Crystal & Space group & Case & Method & Remark & Result \\
\hline
the aqueous cleavage of the Si-Si bond of Si(OH)F2-SiH3 (a cluster model of silicon) by F⁻ & - & 3 further explicit waters, etchant at 1 mol/L, associative path & ωB97M-V/SMD//B3LYP-D4 & this method missed its lab check & gas-phase electronic energy term in the Gibbs free energy barrier ΔG‡ at 25 °C 66.1 kJ mol⁻¹; ΔΔG‡_solv (continuum model, 25 °C) 14.3 kJ mol⁻¹; zero-point vibrational energy (ZPVE) contribution to the Gibbs energy of activation at 25 °C -8.6 kJ mol⁻¹; thermal contribution to the activation enthalpy (excluding zero-point energy) at 25 °C -0.7 kJ mol⁻¹; −TΔS‡ at 25 °C 0.5 kJ mol⁻¹ \\
quartz (SiO$_{2}$) & P3$_{2}$21 & (C$_{O}$–C$_{O}$) defect complex, charge +1, spin 1/2, about C1 symmetry, nucleus: Si with 3 O at 1.60 to 1.61 Å and 1 C at 1.87 Å, 1.87 Å from the atom with the most spin & PBEsol on HSE06 geometries & this charge is never the stable one; the isotropic part lacks core polarization & A$_{iso}$(²⁹Si) -39.6 MHz; ²⁹Si anisotropic HFCC A$_{aniso}$ (A∥ = A$_{iso}$ + 2A_aniso) -4.80 MHz \\
dissociation of adsorbed cyclo[C(C(CH$_{3}$)$_{2}$)CH(O)CHC(CH$_{2}$)CHCH] into cyclo[C(C(CH$_{2}$)(CH$_{3}$))CH(O)CHC(CH$_{2}$)CHCH]* and H* on Ru(0001) & - & - & optB88-vdW//rev-vdW-DF2 & the same calculation in rev-vdW-DF2 missed its lab check & activation energy from the adsorbed reactant 0.09 eV \\
Si on Hf's site near the interface of amorphous HfO2 on amorphous InGaZnO4 & - & 2.5 Å into the amorphous HfO2 from interface 2, at a site bonded to 6 O & hybrid DFT (HSE06) & one site in one model & total spin moment in charge state +2 0.00 μB; closest-neighbor bond length of the Si atom, to O, charge state +2 1.604 Å; net atomic charge on the Si atom from IAO population analysis, charge state +2 1.72 e \\
adsorbed layer of F atoms on Si-terminated C54-TiSi$_{2}$(111) & - & 1.36 nm² cell & optB88-vdW//rev-vdW-DF2 & not checked against measurements; the surface itself rearranges; at best metastable in rev-vdW-DF2; lies above a mixture of thinner and denser layers in rev-vdW-DF2; may be far too high, as forms that rebuild the surface were set aside & mean reaction energy per adsorbate for forming the adlayer from F$_{2}$(g), at 13.2 nm⁻² -3.96 eV \\
amorphous oxide of In and Zn in the atomic ratio 1:3 & - & Zn atom (bonded to 4 O at 1.91 to 2.07 Å), defect-free, quenched sample 1 & HSE06 on r2SCAN geometries & such values missed their lab check; a learned potential made the glass & ⁶⁷Zn C_Q 17.3 MHz \\
180-degree domain wall lying in (010) in ferroelectric Pca21 Hf$_{0.5}$Zr$_{0.5}$O$_{2}$ & - & with the tetragonal pattern reversed and the polar layers in register, which is locally Pbca, cations ordered in planes that alternate along c & LDA on r2SCAN+rVV10 geometries & not checked against measurements & domain-wall energy -33 mJ/m²; coherent wall-motion barrier per step with O passing through the cation plane 222.2 mJ/m² \\
surface step Al(CH$_{3}$)$_{3}$Cl* + CoCl* → Al(CH$_{3}$)$_{2}$Cl* + Co(CH$_{3}$)Cl* on the Al/Co-terminated (110) face of CoAl & - & - & harmonic transition-state theory on optB88-vdW//rev-vdW-DF2 & the same calculation in rev-vdW-DF2 missed its lab check on barriers; the program warned about an electronic state; the path may rise further; only an estimate, as no saddle converged & log10 of the forward rate constant in s⁻¹ at 200 °C, per site at unit coverages 4.4; log10 of the forward rate constant in s⁻¹ at 300 °C, per site at unit coverages 5.7; log10 of the forward rate constant in s⁻¹ at 400 °C, per site at unit coverages 6.7; 300 °C reverse rate constant per site at unit coverages, log10(k/s⁻¹) 3.4 \\
anatase TiO2 with 1 Zr for Ti in 8 formula units & - & (001) film at -2% biaxial strain, space group P1, the ideal anatase cell's axes a ≤ b & PBEsol on r2SCAN+rVV10 geometries & this method missed its lab check & electronic dielectric constant along a 6.51; high-frequency dielectric constant along b 6.51; ε$_{∞}$ along c 5.82 \\
amorphous HfO$_{2}$ surface bearing 6.7 OH groups per nm² & - & reaction Hf(NMe2)4 → HfC8H24N4(H)* (in which the surface's O-H bond parts, with what it took from the surface in brackets; Hf(NMe2)4 = tetrakis(dimethylamido)hafnium) at a full inhibitor layer of (diethylamino)trimethylsilane (bound by SiMe3(NEt2) + H* → SiC3H9* + C4H11N; 2.5 per nm²), 1.19 nm² cell & r2SCAN+rVV10 & one patch of a glass that a learned potential made & atoms-in-molecules (AIM) charge of the reacting O atom at the transition state -1.32 e; atoms-in-molecules (AIM) charge of the reacting H atom at the transition state 0.57 e; atoms-in-molecules (AIM) charge of the reacting N atom at the transition state -1.22 e \\
reaction Ti(CH3CH(CH3)O)3(CH3C(CH3)O)* → Ti(CH3CH(CH3)O)3* + CH3C(CH3)O* on Al-terminated γ-TiAl(110) & - & - & harmonic transition-state theory on rev-vdW-DF2 & this method missed its lab check on barriers; the barrier may be too low, as DFT didn't follow the whole path & decadic logarithm of the forward rate coefficient in s⁻¹ at 200 °C 2.1; decadic logarithm of the forward rate coefficient in s⁻¹ at 300 °C 4.1; decadic logarithm of the forward rate coefficient in s⁻¹ at 400 °C 5.5; 300 °C reverse rate constant per site at unit coverages, log10(k/s⁻¹) 2.3 \\
N on O's site in amorphous In-Zn oxide (In:Zn = 1:1) & - & at an O site originally bonded to Zn at 1.97 Å, In at 2.17 Å, In at 2.17 Å, In at 2.22 Å & DFT (r2SCAN) & a learned potential made the glass; not checked against measurements, and a related check on crystals missed; a single hole may be bound too weakly; one site in one model & E$_{c}$ − ε(0/-) 0.31 eV; acceptor ionization energy (0/-) 0.52 eV \\